1. Ce1 Co1 Ge1 H1 [P4/nmm]: DFT (LDA) theoretical band gap 0.00 eV
2. As4 Ga4 In1 Sb1 [Cm]: DFT-HSE06 theoretical band gap 0.69 eV
3. Al2 Cu1 Ni2 [R3m], (112̄0) slab, 5.3 Å slab: HSE03 theoretical band gap 0.00 eV
4. scheelite RbReO₄: DFT-HSE06 theoretical band gap 6.00 eV
5. Lu2 O7 Zr2 [C2/m], (110) slab, 10.9 Å slab: HISS theoretical band gap 5.75 eV
6. Co4 Hf5 Zr1 [P4/mmm], (110) slab, 6.7 Å slab: DFT-r2SCAN theoretical band gap 0.00 eV
7. Rh8 Sb2 Zr1 [Immm], (001) slab, 12.1 Å slab: DFT-HSE06 theoretical band gap 0.00 eV
8. Cu1 Ni2 Y1 [R3̄m], (112̄0) slab, 4.0 Å slab: SOGGA theoretical band gap 0.00 eV
9. As1 S1 Sb1 Sc2 Te5, two-dimensional structure: DFT-HSE06 theoretical band gap 0.78 eV
10. Ge1 La1 Rh1 [P6₃/mmc], (112̄0) slab, 6.4 Å slab: DFT-HSE06 theoretical band gap 0.00 eV
11. Ni3 Pt2 U1 [Imm2]: DFT-HSE06 theoretical band gap 0.00 eV
12. In1 N1 Ti3 [C2/m], (010) slab, 6.2 Å slab: DFT-PBEsol theoretical band gap 0.00 eV
13. Ni2 Si1 [P6̄2m]: HSE03 theoretical band gap 0.00 eV; vs expt.: Ni2 Si1 (Pnma): band gap = 0 eV (metallic, no gap)
14. Se3 V2 [P2₁/m], (010) slab, 6.5 Å slab: DFT-HSE06 theoretical band gap 0.00 eV
15. Hf1 P3 Y2 [I4/mmm], (100) slab, 11.6 Å slab: DFT-HSE06 theoretical band gap 0.00 eV
16. Se2 Te1 Zn3 [I4̄m2], (100) slab, 6.1 Å slab: DFT (LDA) theoretical band gap 1.54 eV